Computed values

r²SCAN+U shifted to the HSE06 gap gives Sr3NiNb2O9 in P-3m1, #164 an absorption threshold for vertical transitions at α = 1 μm⁻¹ of 4.49 eV, a theoretical E_onset − E_g of 0.41 eV, an absorption threshold for vertical transitions at α = 10 μm⁻¹ of 5.05 eV, a linear absorption coefficient (direct transitions, 589 nm) of 0.00 per μm and an ideal solar cell efficiency for a 0.5 μm thick absorber with direct absorption only of 0.0 %.

r²SCAN shifted to the HSE06 gap gives TlSr2Al2F11 in I4/mmm, #139 an absorption threshold for vertical transitions at α = 1 μm⁻¹ of 7.22 eV, a theoretical E_onset − E_g of 0.06 eV, an absorption threshold for vertical transitions at α = 10 μm⁻¹ of 7.22 eV, a linear absorption coefficient (direct transitions, 589 nm) of 0.00 per μm and an ideal solar cell efficiency for a 0.5 μm thick absorber with direct absorption only of 0.0 %.

r²SCAN+rVV10 shifted to the HSE06 gap predicts that CsKCl2 in R-3m has an absorption threshold for vertical transitions at α = 1 μm⁻¹ of 6.37 eV, a theoretical E_onset − E_g of 0.04 eV, an absorption threshold for vertical transitions at α = 10 μm⁻¹ of 6.91 eV, a linear absorption coefficient (direct transitions, 589 nm) of 0.00 per μm and an ideal solar cell efficiency for a 0.5 μm thick absorber with direct absorption only of 0.0 %.

r²SCAN+rVV10 shifted to the HSE06 gap gives LiAgSn2Br6 in R3 an absorption threshold for vertical transitions at α = 1 μm⁻¹ of 3.53 eV, a theoretical E_onset − E_g of 0.15 eV, an absorption threshold for vertical transitions at α = 10 μm⁻¹ of 3.60 eV, a linear absorption coefficient (direct transitions, 589 nm) of 0.00 per μm and an ideal solar cell efficiency for a 0.5 μm thick absorber with direct absorption only of 1.1 %.

r²SCAN+U shifted to the HSE06 gap predicts that CsCeCl4 in Cmcm, #63 has an absorption threshold for vertical transitions at α = 1 μm⁻¹ of 6.05 eV, a theoretical E_onset − E_g of 1.29 eV, an absorption threshold for vertical transitions at α = 10 μm⁻¹ of 7.56 eV, a linear absorption coefficient (direct transitions, 589 nm) of 0.00 per μm and an ideal solar cell efficiency for a 0.5 μm thick absorber with direct absorption only of 0.0 %.

r²SCAN+rVV10 shifted to the HSE06 gap gives C4H8ErNO8 in P21, #4 (remark: 4f levels left out) an absorption threshold for vertical transitions at α = 1 μm⁻¹ of 6.37 eV, a theoretical E_onset − E_g of 0.11 eV, an absorption threshold for vertical transitions at α = 10 μm⁻¹ of 7.10 eV, a linear absorption coefficient (direct transitions, 589 nm) of 0.00 per μm and an ideal solar cell efficiency for a 0.5 μm thick absorber with direct absorption only of 0.0 %.

r²SCAN shifted to the HSE06 gap predicts that Sr10O(PO4)6 in P3, #143 has an absorption threshold for vertical transitions at α = 1 μm⁻¹ of 4.43 eV, a theoretical E_onset − E_g of 0.18 eV, an absorption threshold for vertical transitions at α = 10 μm⁻¹ of 7.83 eV, a linear absorption coefficient (direct transitions, 589 nm) of 0.00 per μm and an ideal solar cell efficiency for a 0.5 μm thick absorber with direct absorption only of 0.0 %.

r²SCAN shifted to the HSE06 gap + spin-orbit coupling predicts that FrAl2F7 in P2/m has an absorption threshold for vertical transitions at α = 1 μm⁻¹ of 8.87 eV, a theoretical E_onset − E_g of 0.22 eV, an absorption threshold for vertical transitions at α = 10 μm⁻¹ of 9.98 eV, a linear absorption coefficient (direct transitions, 589 nm) of 0.00 per μm and an ideal solar cell efficiency for a 0.5 μm thick absorber with direct absorption only of 0.0 %.

r²SCAN shifted to the HSE06 gap + spin-orbit coupling gives PbZnSn2Cl8 in P-1, #2 an absorption threshold for vertical transitions at α = 1 μm⁻¹ of 3.32 eV, a theoretical E_onset − E_g of 0.08 eV, an absorption threshold for vertical transitions at α = 10 μm⁻¹ of 3.50 eV, a linear absorption coefficient (direct transitions, 589 nm) of 0.00 per μm and an ideal solar cell efficiency for a 0.5 μm thick absorber with direct absorption only of 2.0 %.

r²SCAN shifted to the HSE06 gap predicts that Na2SiS3 in P21/c, #14 has an absorption threshold for vertical transitions at α = 1 μm⁻¹ of 4.71 eV, a theoretical E_onset − E_g of 0.12 eV, an absorption threshold for vertical transitions at α = 10 μm⁻¹ of 4.95 eV, a linear absorption coefficient (direct transitions, 589 nm) of 0.00 per μm and an ideal solar cell efficiency for a 0.5 μm thick absorber with direct absorption only of 0.0 %.

r²SCAN+U shifted to the HSE06 gap predicts that Na2Li3FeO4 in Pnnm, #58 has an absorption threshold for vertical transitions at α = 1 μm⁻¹ of 4.54 eV, a theoretical E_onset − E_g of 0.22 eV, an absorption threshold for vertical transitions at α = 10 μm⁻¹ of 5.26 eV, a linear absorption coefficient (direct transitions, 589 nm) of 0.00 per μm and an ideal solar cell efficiency for a 0.5 μm thick absorber with direct absorption only of 0.0 %.

r²SCAN shifted to the HSE06 gap predicts that La2Mo2O9 in P1, #1 has an absorption threshold for vertical transitions at α = 1 μm⁻¹ of 4.54 eV, a theoretical E_onset − E_g of 0.06 eV, an absorption threshold for vertical transitions at α = 10 μm⁻¹ of 4.84 eV, a linear absorption coefficient (direct transitions, 589 nm) of 0.00 per μm and an ideal solar cell efficiency for a 0.5 μm thick absorber with direct absorption only of 0.0 %.

r²SCAN+rVV10 shifted to the HSE06 gap gives Sr5PbSe6 in C2/m, #12 an absorption threshold for vertical transitions at α = 1 μm⁻¹ of 3.66 eV, a theoretical E_onset − E_g of 0.44 eV, an absorption threshold for vertical transitions at α = 10 μm⁻¹ of 4.04 eV, a linear absorption coefficient (direct transitions, 589 nm) of 0.00 per μm and an ideal solar cell efficiency for a 0.5 μm thick absorber with direct absorption only of 0.7 %.

r²SCAN shifted to the HSE06 gap predicts that Cd3PtO2(BO3)2 in C2/m, #12 has an absorption threshold for vertical transitions at α = 1 μm⁻¹ of 3.80 eV, a theoretical E_onset − E_g of 0.42 eV, an absorption threshold for vertical transitions at α = 10 μm⁻¹ of 4.39 eV, a linear absorption coefficient (direct transitions, 589 nm) of 0.00 per μm and an ideal solar cell efficiency for a 0.5 μm thick absorber with direct absorption only of 0.5 %.

r²SCAN shifted to the HSE06 gap gives Na3RhF6 in P21/c, #14 an absorption threshold for vertical transitions at α = 1 μm⁻¹ of 4.77 eV, a theoretical E_onset − E_g of 0.09 eV, an absorption threshold for vertical transitions at α = 10 μm⁻¹ of 7.92 eV, a linear absorption coefficient (direct transitions, 589 nm) of 0.00 per μm and an ideal solar cell efficiency for a 0.5 μm thick absorber with direct absorption only of 0.0 %.

r²SCAN shifted to the HSE06 gap gives Y2ZnS4 in Pnma, #62 an absorption threshold for vertical transitions at α = 1 μm⁻¹ of 3.80 eV, a theoretical E_onset − E_g of 0.42 eV, an absorption threshold for vertical transitions at α = 10 μm⁻¹ of 4.19 eV, a linear absorption coefficient (direct transitions, 589 nm) of 0.00 per μm and an ideal solar cell efficiency for a 0.5 μm thick absorber with direct absorption only of 0.6 %.